Simulation summary

Crystal & Space group & Theory & Remark & Result \\
\hline
MgAl2Se3S & Cm & DFT-PBEsol & - & shear modulus (Hill average) 18.48 GPa; Young's modulus (Hill average) 48.02 GPa; highest zone-centre vibration of the computed cell 437.1 cm⁻¹; energy of mixing from MgAl2Se4 and MgAl2S4 in the I-42m structure 3.884 meV/atom; Poisson's ratio (Hill average) 0.300; longitudinal speed of sound in a polycrystal 4.330 km/s \\
Zn₄Mg₄TeSe₇ & Pm, no. 6 & PET-OMat-S+D3(BJ) (machine-learned potential) & - & shear modulus (Hill average) 18.90 GPa; Young's modulus (Hill average) 50.72 GPa; highest zone-centre vibration of the computed cell 303.1 cm⁻¹; energy of mixing from MgZnTe2 and MgZnSe2 in the Pm structure -4.764 meV/atom; Poisson's ratio (Hill average) 0.342; longitudinal speed of sound in a polycrystal 4.265 km/s \\
Pt₄Sr₃BaTe₄ & C2/m, no. 12 & DFT (r2SCAN) & - & shear modulus (Hill average) 26.79 GPa; Young's modulus (Hill average) 70.77 GPa; energy of mixing from BaPtTe and SrPtTe in the P63/mmc structure 4.736 meV/atom; Poisson's ratio (Hill average) 0.321; longitudinal speed of sound in a polycrystal 3.437 km/s; transverse speed of sound in a polycrystal 1.766 km/s \\
ordered AlAs₀.₈Sb₀.₂ & Imm2, no. 44 & MACE-MPA-0 (machine-learned potential) & - & shear modulus (Hill average) 32.36 GPa; Young's modulus (Hill average) 84.79 GPa; Poisson's ratio (Hill average) 0.310; Vickers hardness (empirical estimate) 4.887 GPa; longitudinal speed of sound in a polycrystal 5.572 km/s; transverse speed of sound in a polycrystal 2.925 km/s \\
BaAgAsTe3 & P21/m & DFT-PBEsol & - & shear modulus (Hill average) 17.04 GPa; Young's modulus (Hill average) 43.61 GPa; Poisson's ratio (Hill average) 0.280; longitudinal speed of sound in a polycrystal 2.924 km/s; transverse speed of sound in a polycrystal 1.616 km/s \\
Cd₄SeTe₂S & Pm, no. 6 & PET-OMAD-S (machine-learned potential) & - & shear modulus (Hill average) 13.94 GPa; Young's modulus (Hill average) 38.01 GPa; highest zone-centre vibration of the computed cell 250.1 cm⁻¹; energy of mixing from Cd4SeTe3 and Cd4SeS3 in the Amm2 structure 24.09 meV/atom; Poisson's ratio (Hill average) 0.363; longitudinal speed of sound in a polycrystal 3.398 km/s \\
CoIrTiGe & I4̄m2, no. 119 & DFT-PBEsol & - & shear modulus (Hill average) 72.95 GPa; Young's modulus (Hill average) 198.3 GPa; elastic constant C11 286.4 GPa; elastic constant C12 234.7 GPa; elastic constant C13 178.1 GPa; elastic constant C33 362.1 GPa \\
YZrAs & I4/mmm & PET-OMAD-S (machine-learned potential) & - & shear modulus (Hill average) 50.01 GPa; Young's modulus (Hill average) 126.5 GPa; elastic constant C11 133.6 GPa; elastic constant C12 87.41 GPa; elastic constant C13 49.48 GPa; elastic constant C33 168.6 GPa \\
TiNi2Si2 & P4/nmm & MACE-MPA-0 (machine-learned potential) & - & shear modulus (Hill average) 55.75 GPa; Young's modulus (Hill average) 149.2 GPa; elastic constant C11 185.2 GPa; elastic constant C12 138.9 GPa; elastic constant C13 125.6 GPa; elastic constant C33 237.6 GPa \\
LaTiPt2Zn & I-4m2 & MACE-MPA-0 (machine-learned potential) & - & shear modulus (Hill average) 23.98 GPa; Young's modulus (Hill average) 66.97 GPa; elastic constant C11 129.8 GPa; elastic constant C12 94.23 GPa; elastic constant C13 92.29 GPa; elastic constant C33 150.8 GPa \\
GaInAsP & P1, no. 1 & DFT-PBEsol & - & shear modulus (Hill average) 26.11 GPa; Young's modulus (Hill average) 68.71 GPa; energy of mixing from InGaP2 and InGaAs2 in the Cmmm structure 3.577 meV/atom; Poisson's ratio (Hill average) 0.316; Vickers hardness (empirical estimate) 3.942 GPa; longitudinal speed of sound in a polycrystal 4.500 km/s \\
Ba2Ga2Al2Se7S & Cm & PET-OMAD-S+D3(BJ) (machine-learned potential) & - & shear modulus (Hill average) 17.63 GPa; Young's modulus (Hill average) 45.01 GPa; highest zone-centre vibration of the computed cell 421.4 cm⁻¹; energy of mixing from BaGaAlS4 and BaGaAlSe4 in the P4/nbm structure 1.907 meV/atom; Poisson's ratio (Hill average) 0.276; longitudinal speed of sound in a polycrystal 3.461 km/s \\
PtLa₃Te₂ & I4/mmm, no. 139 & PET-OMat-S (machine-learned potential) & - & shear modulus (Hill average) 21.81 GPa; Young's modulus (Hill average) 57.92 GPa; elastic constant C11 73.98 GPa; elastic constant C12 57.37 GPa; elastic constant C13 30.52 GPa; elastic constant C33 121.1 GPa \\
Li2TlAsSe3S & Cm & SevenNet-0 (machine-learned potential) & doubtful: it relaxed to a cell whose proportions differ from the given one's by over 8% & shear modulus (Hill average) 5.55 GPa; Young's modulus (Hill average) 15.14 GPa; highest zone-centre vibration of the computed cell 312.8 cm⁻¹; energy of mixing from Li2TlAsS4 and Li2TlAsSe4 in the I-42m structure 1.264 meV/atom; Poisson's ratio (Hill average) 0.363; longitudinal speed of sound in a polycrystal 2.354 km/s \\
CrHfP & P6̄2m, no. 189 & MACE-MPA-0 (machine-learned potential) & - & shear modulus (Hill average) 91.15 GPa; Young's modulus (Hill average) 236.4 GPa; elastic constant C11 294.7 GPa; elastic constant C12 135.4 GPa; elastic constant C13 151.9 GPa; elastic constant C33 279.2 GPa \\
SbP3 & R3 & hybrid DFT (HSE06) & - & shear modulus (Hill average) 20.61 GPa; Young's modulus (Hill average) 51.87 GPa; elastic constant C11 68.99 GPa; elastic constant C12 30.44 GPa; elastic constant C13 21.52 GPa; elastic constant C33 46.32 GPa \\
RbK2I3 & Immm & PET-OMat-S (machine-learned potential) & - & shear modulus (Hill average) 5.13 GPa; Young's modulus (Hill average) 13.05 GPa; Poisson's ratio (Hill average) 0.273; longitudinal speed of sound in a polycrystal 2.297 km/s; transverse speed of sound in a polycrystal 1.285 km/s; elastic Debye temperature 116.8 K \\
titanite-type AlCaSiO₄F & - & PBE0 & - & shear modulus (Hill average) 83.25 GPa; Young's modulus (Hill average) 207.7 GPa; Poisson's ratio (Hill average) 0.247; longitudinal speed of sound in a polycrystal 8.514 km/s; transverse speed of sound in a polycrystal 4.932 km/s; elastic Debye temperature 737.2 K \\
ZrTi2Pd4Sb4 & I-42m & PET-MAD-S 1.6 (machine-learned potential) & - & shear modulus (Hill average) 34.49 GPa; Young's modulus (Hill average) 92.76 GPa; elastic constant C11 130.4 GPa; elastic constant C12 86.58 GPa; elastic constant C13 84.17 GPa; elastic constant C33 126.2 GPa \\
Ca2W2N5 & C2/m & PET-MAD-S 1.6 (machine-learned potential) & - & shear modulus (Hill average) 51.43 GPa; Young's modulus (Hill average) 136.2 GPa; Poisson's ratio (Hill average) 0.324; longitudinal speed of sound in a polycrystal 5.520 km/s; transverse speed of sound in a polycrystal 2.815 km/s; elastic Debye temperature 383.2 K \\
Ti4CN3 & P2/c & MACE-MPA-0 (machine-learned potential) & - & shear modulus (Hill average) 196.4 GPa; Young's modulus (Hill average) 476.1 GPa; Poisson's ratio (Hill average) 0.212; longitudinal speed of sound in a polycrystal 10.08 km/s; transverse speed of sound in a polycrystal 6.096 km/s; elastic Debye temperature 942.7 K \\
Ba₂SbSnP & P2₁/m, no. 11 & PET-OMat-S (machine-learned potential) & doubtful: it relaxed to a cell whose proportions differ from the given one's by over 8% & shear modulus (Hill average) 7.85 GPa; Young's modulus (Hill average) 21.31 GPa; Poisson's ratio (Hill average) 0.357; longitudinal speed of sound in a polycrystal 2.747 km/s; transverse speed of sound in a polycrystal 1.295 km/s; elastic Debye temperature 128.2 K \\
AlFeCu₂O₄ & P3̄m1, no. 164 & DFT-PBEsol & doubtful & shear modulus (Hill average) 61.48 GPa; Young's modulus (Hill average) 166.5 GPa; elastic constant C11 237.0 GPa; elastic constant C12 125.8 GPa; elastic constant C13 138.0 GPa; elastic constant C33 558.2 GPa \\
Ca2Au2Mg3ZnGa2 & C2 & PET-MAD-S 1.6 (machine-learned potential) & - & shear modulus (Hill average) 30.73 GPa; Young's modulus (Hill average) 77.95 GPa; highest zone-centre vibration of the computed cell 330.3 cm⁻¹; Poisson's ratio (Hill average) 0.268; longitudinal speed of sound in a polycrystal 4.036 km/s; transverse speed of sound in a polycrystal 2.272 km/s \\
YScAu2Ga2 & P-3m1 & SevenNet-0 (machine-learned potential) & - & shear modulus (Hill average) 18.51 GPa; Young's modulus (Hill average) 51.77 GPa; elastic constant C11 153.0 GPa; elastic constant C12 112.4 GPa; elastic constant C13 63.44 GPa; elastic constant C33 76.87 GPa \\
Ta3NbNi8Cu4 & Fmm2 & PET-OMat-S (machine-learned potential) & - & shear modulus (Hill average) 71.32 GPa; Young's modulus (Hill average) 191.3 GPa; highest zone-centre vibration of the computed cell 263.2 cm⁻¹; energy of mixing from NbNi2Cu and TaNi2Cu in the Pmmn structure 0.121 meV/atom; Poisson's ratio (Hill average) 0.341; longitudinal speed of sound in a polycrystal 5.147 km/s \\
Ca2Ru3O8 & C2/m & MACE-MPA-0 (machine-learned potential) & - & shear modulus (Hill average) 35.82 GPa; Young's modulus (Hill average) 97.44 GPa; Poisson's ratio (Hill average) 0.360; longitudinal speed of sound in a polycrystal 5.666 km/s; transverse speed of sound in a polycrystal 2.651 km/s; elastic Debye temperature 379.7 K \\
Ni₆PtMn₂ & C2/m, no. 12 & PET-OMat-S (machine-learned potential) & - & shear modulus (Hill average) 95.78 GPa; Young's modulus (Hill average) 244.3 GPa; highest zone-centre vibration of the computed cell 315.9 cm⁻¹; Poisson's ratio (Hill average) 0.275; longitudinal speed of sound in a polycrystal 5.346 km/s; transverse speed of sound in a polycrystal 2.977 km/s \\
InAu₂Zr₃ & P4/mmm, no. 123 & PET-OMAD-S (machine-learned potential) & - & shear modulus (Hill average) 42.74 GPa; Young's modulus (Hill average) 114.2 GPa; elastic constant C11 140.9 GPa; elastic constant C12 99.81 GPa; elastic constant C13 98.52 GPa; elastic constant C33 177.8 GPa \\
La₅Ca & P4/mmm, no. 123 & MACE-MPA-0 (machine-learned potential) & - & shear modulus (Hill average) 17.18 GPa; Young's modulus (Hill average) 41.81 GPa; elastic constant C11 50.61 GPa; elastic constant C12 3.62 GPa; elastic constant C13 18.37 GPa; elastic constant C33 39.84 GPa \\
Zn₈AuCd₃Ca₄ & Cm, no. 8 & MACE-MPA-0 (machine-learned potential) & - & shear modulus (Hill average) 20.90 GPa; Young's modulus (Hill average) 54.26 GPa; highest zone-centre vibration of the computed cell 167.3 cm⁻¹; energy of mixing from CaAuZn2 and CaCdZn2 in the Cmcm structure 4.971 meV/atom; Poisson's ratio (Hill average) 0.298; longitudinal speed of sound in a polycrystal 3.481 km/s \\
AgNb3O8 & Cm & DFT-PBEsol & - & shear modulus (Hill average) 42.53 GPa; Young's modulus (Hill average) 113.9 GPa; Poisson's ratio (Hill average) 0.339 \\